Calculations on Cd3MgSe2S2 (R3m, No. 160) (4/4 superlattice) with DFT (PBEsol) yield a formation energy of -0.76 eV/atom. Experiment gives NbCo2Al (Fm-3m) a saturation moment per atom of 0.338 μB (L2_1). With DFT-LDA, we obtain for Heusler NbCo2Al (Fm-3m) a net magnetic moment of 0.41 μB/atom. With MACE-MPA-0 (machine-learned potential), we obtain for Zr4CoRh (P4/mmm) (1 + 1 superlattice) a bulk modulus of 145 GPa. Calculations on HfZrSe2Te2 (P3m1, No. 156) (1/1 superlattice) with r2SCAN+D3(BJ) yield a density of states within about 0.4 eV of the Fermi level of 0.166 states/eV per atom. With r2SCAN meta-GGA, we obtain for intermetallic RhAuCd4 (P4/mmm, No. 123) a density of 9.408 g/cm³, a mean distance to the nearest neighbour of 2.740 Å, a lattice constant a of 4.447 Å, a lattice constant c of 6.690 Å and a mean distance from Cd to its 10 nearest neighbours of 3.040 Å. With r2SCAN meta-GGA, we obtain for intermetallic TaPd2Ni (I4/mmm, No. 139) a formation energy of -0.40 eV/atom. Calculations on WGe2 (tungsten germanide) (I4/mmm, No. 139) with r2SCAN-L yield a calculated band gap of 0.00 eV. With DFT-LDA, we obtain for intermetallic CoPtNi (P-6m2, No. 187) a density of states within about 0.4 eV of the Fermi level of 1.342 states/eV per atom, a spin polarisation near the Fermi level of -65.32 % and a largest spin moment on one atom of 1.827 μB.